Simulation summary

Formula & Functional & Remark & Result \\
\hline
tetragonal AlGaAs₂(001) [zincblende (100)] on a tetragonal MgGeP₂(001) substrate & r2SCAN+rVV10 with dielectric-dependent hybrid r2SCAN band edges & not checked against measurements & valence band offset (AlGaAs₂ relative to MgGeP₂) 0.46 eV; conduction band offset (AlGaAs₂ relative to MgGeP₂) 0.05 eV \\
NbW on a-HfO₂ & r2SCAN & a learned potential made the glass; this method failed a lab check: effective work function on HfO₂ & effective work function of the metal on the dielectric 3.777 eV \\